Calculations on Ga on Sb's site in rhombohedral Sb2Te3 [R-3m] with HSE06 yield a distance from the Ga atom to its nearest neighbour, Te (charge 0) of 2.76 Å, a displacement of the Ga atom from the lattice site (charge 0) of 0.16 Å, a distance from the Ga atom to its nearest neighbour, Te (charge -1) of 2.85 Å, a displacement of the Ga atom from the lattice site (charge -1) of 0.06 Å, a distance from the Ga atom to its nearest neighbour, Te (charge -2) of 2.98 Å and a displacement of the Ga atom from the lattice site (charge -2) of 0.03 Å.